First-principles data

Formula, Symmetry, System, Method, Largest atomic spin magnetic moment [μB]
KVF3, Pm-3m, on the lattice of KMgF3, WC, 2.260